Calculated properties

Si (elemental silicon) [Fd-3m, No. 227], one-dimensional strain normal to (100), laterally clamped
functional: r²SCAN
true tensile stress at 36% strain: 29.3 GPa

gas-phase reaction [Mg(OMe)2]2 → 2 Mg(OMe)2
functional: ωB97M(2)//PBE0-D3(BJ)
remark: not checked against measurements
enthalpy of dissociation at 298 K: 279.0 kJ/mol

a-SiO2 with a surface OH coverage of 4.1 per nm², reaction C2H5O* + H2 → EtOH + H* at a full inhibitor layer of ethanol (bound by EtOH + OH* → C2H5O* + H2O; 3.4 per nm²), 1.45 nm² supercell
functional: r2SCAN+rVV10
remark: one patch of a glass that a learned potential made; the slab has a lower form
d(H–Si) of the new bond in the product: 1.47 Å

amorphous 2:1:1 indium-gallium-zinc oxide, O atom (bonded to 4 In; 2.77 Å from the defect) at an O vacancy (charge +2; the missing O was bonded to 1 In and 2 Ga; nearest metals Ga at 2.3 Å, In at 2.5 Å, Ga at 2.6 Å, In at 3.1 Å and In at 3.6 Å)
functional: HSE06 on r2SCAN geometries
remark: such values missed their lab check; a learned potential made the glass
NQCC C_Q for ¹⁷O: -2.02 MHz

•Si≡C_3 centre near the polar-face 4H-SiC/SiO2 interface, 0.8 Å into the 4H-SiC from interface 1, the Si face, (0001), of 4H-SiC against SiO2, total charge 0, reaction: Si-H + NH3 → Si-NH2 + H2
functional: HSE
remark: one path at one site in one model; the bonds that change differ from those named; not checked against measurements
energy of the reaction's starting structure, taking the isolated uncharged passivated site plus NH3 in vacuum as zero: 0.49 eV
final-state energy relative to the isolated neutral passivated site and gas-phase NH3: 0.67 eV

LiAg2Al [Fm-3m]
functional: GGA-PBEsol
remark: not checked against measurements
product of bulk resistivity and electron mean free path, ρ₀λ, for constant mean free path: 8.64 ×10⁻¹⁶ Ω m²

monoclinic (P21/c) Hf0.5Zr0.5O2, clamped to the polar phase's (111) plane at -2% biaxial strain, in its own lowest orientation, one quasi-random Hf16Zr16O64 cell
functional: r2SCAN+rVV10
remark: the monoclinic phase is strongly distorted
effective coordination number around Hf: 6.4
average first-shell bond length of Hf: 2.113 Å
effective coordination number around Zr: 6.3
average first-shell bond length of Zr: 2.123 Å
effective coordination number around O: 3.3
average first-shell bond length of O: 2.121 Å

one Cl atom on free-standing graphene with a six-atom hole (one ring) whose 6 rim atoms each carry one H
functional: rev-vdW-DF2 on r2SCAN+rVV10 geometries
remark: barely checked against measurements
BE at the most stable site (vs. gas-phase atom, positive if bound): 1.73 eV
energy relative to ½ Cl2 (at its deepest site): -0.31 eV

Si2N2O [Cmc21], C on N's site next to a vacancy of N, charge +3, spin 1/2, about C1 symmetry, nucleus: Si with 1 O at 1.62 Å, 2 N at 1.70 to 1.73 Å and 1 C at 1.85 Å, 1.85 Å from the atom with the most spin
functional: HSE
site spin magnetisation (Voronoi-cell integration): 0.010 electrons
s-orbital spin population in the atom's PAW sphere: -0.003 electrons
spin-up minus spin-down p occupation in the atom's PAW sphere: -0.006 electrons
atomic d spin population ρ_d (PAW sphere): 0.007 electrons

multilayer WSe2 (N = 4 layers) in AbA/BcB/CaC/AbA registry, registry given bottom first, anions in caps
functional: rev-vdW-DF2 with spin-orbit coupling
remark: not checked against measurements
K-point valence band edge referenced to the upper vacuum level: -5.085 eV
layer-resolved VBM weight (layer 1, numbered bottom to top): 0.00 %
layer-resolved VBM weight (layer 2, numbered bottom to top): 0.00 %
layer-resolved VBM weight (layer 3, numbered bottom to top): 1 %
layer-resolved VBM weight (layer 4, numbered bottom to top): 99 %
conduction band minimum at 0.56 of the way along Γ–K relative to the top vacuum level: -4.190 eV

a-Al2O3 with an areal fluorine density of 7.2×10¹⁴ cm⁻², ligand transfer F* + HCl → Cl* + HF, which hands Cl to a top Al atom (originally bonded to 2 O and 2 F), 1.11 nm² surface cell
functional: RPBE//r2SCAN+rVV10
remark: r2SCAN+rVV10 missed its lab check on barriers; a lower path may exist; one patch of a glass that a learned potential made; the barrier may be largely the molecule's release from another site; the surface is metastable, as it has a lower form
E_a from the adsorbed state: 0.64 eV
saddle-point energy relative to the separated reactants: 0.44 eV
reverse reaction barrier with the products still adsorbed: 0.24 eV
largest cumulative energy rise from any state to a later one on the reaction and desorption pathway: 0.64 eV

gaseous GeH3(NCO), name: (isocyanato)germane
functional: binary-encounter-Bethe (BEB) theory on Hartree-Fock orbitals with an ωB97M-V threshold
remark: not checked against measurements
peak total electron-impact ionisation cross-section: 8.14 Å²
electron kinetic energy at the ionisation cross-section peak (E_peak): 80 eV

In in place of one Si atom 0.3 Å below the Ni/Si-terminated NiSi(111) surface, axes b < a < c
functional: BEEF-vdW on rescaled rev-vdW-DF2 geometries
remark: the same calculation in rev-vdW-DF2 missed its lab check on pure metals
E_form(In_Si) with respect to InH3(g) − 3/2 H2(g) and solid Si: -2.07 eV
segregation energy ΔE_seg referenced to a like site 4.9 Å beneath the surface (negative values favour this site): -1.37 eV

C [Fd-3m], La on C's site, charge -1, no free-carrier scattering
functional: PBEsol (partly with r2SCAN force constants) + T-matrix and Boltzmann transport
remark: the same calculation in r2SCAN missed its lab check on dopants that give free carriers; from a small supercell, whose images affect the defect strongly
lattice thermal conductivity at 300 K for a defect concentration of 1 × 10¹⁷ cm⁻³: 2300 W/m-K
300 K lattice thermal conductivity at a defect density of 1E18 cm-3: 2130 W/m-K
κ_lat(300 K) at a defect concentration of 1×10¹⁹ cm⁻³: 1350 W/m-K
300 K lattice thermal conductivity at a defect density of 1E20 cm-3: 379 W/m-K

gaseous ReOF3, name: trifluorooxorhenium
functional: ωB97M-V//ωB97X-D3(BJ)
remark: the singlet is spin-contaminated, so the true gap may differ much
ΔE(triplet → singlet) excluding zero-point energy: 0.21 eV

bare MgO(100), surface Mg atom (bonded to 5 O, and to N of the adsorbate; 0.2 Å above the adsorbate-free surface's top heavy atom; one of 3 alike) beside intact adsorbed Hf(NMe2)4, coverage 0.71 per nm²
functional: PBEsol ΔSCF on r2SCAN+rVV10 geometries
remark: its lab check passed, but had no case like this; its calibration, in a metal, may not carry over
Mg 2p3/2 XPS binding energy referred to the vacuum level of the surface before adsorption and calibrated to a single measured peak: 53.35 eV